{"compound": "amorphous SiO₂ with 4.1 OH/nm²", "system": "(cyclopentadienyl)tris(dimethylamido)hafnium adsorbed on a full inhibitor layer of butanoic acid (bound by nPrCOOH + OH* → C4H7O2* + H2O; 3.4 per nm²), less one molecule per cell,, surface cell area 1.45 nm²", "method": "transition-state theory on ωB97M-V//r2SCAN+rVV10", "remark": "not checked against measurements; one patch of a glass that a learned potential made; the slab has a lower form; with estimated vibrations", "Arrhenius activation energy for molecular desorption (250 °C) [eV]": 1.20, "base-10 logarithm of the rate constant for desorption of the intact molecule in s⁻¹ at 150 °C": 4.8, "base-10 logarithm of the rate constant for desorption of the intact molecule in s⁻¹ at 250 °C": 7.6, "base-10 logarithm of the rate constant for desorption of the intact molecule in s⁻¹ at 350 °C": 9.4}
{"compound": "amorphous InGaZnO4 (cooled at 3 K/ps)", "system": "Zn atom (neighbours O at 1.97, 2.02, 2.04 and 2.06 Å; nearest metal Zn at 2.80 Å; 4.6 Å from the defect) at an O vacancy (charge +1; the missing O was bonded to 1 Ga and 3 Zn; nearest metals Ga at 1.8 Å, Zn at 2.1 Å, Zn at 2.9 Å, Zn at 3.1 Å and Ga at 3.3 Å)", "method": "LAK on r2SCAN geometries", "remark": "not checked against measurements; a learned potential made the glass; it may ionize in a larger cell; the isotropic part lacks core polarization; this form is never the stable one in HSE06", "zinc-67 isotropic hyperfine constant [MHz]": 13.9, "⁶⁷Zn hyperfine principal value (smallest in magnitude) [MHz]": 13.1, "⁶⁷Zn hyperfine coupling A_yy (intermediate-magnitude principal value) [MHz]": 13.5, "largest-magnitude principal value of the ⁶⁷Zn hyperfine tensor [MHz]": 15.2}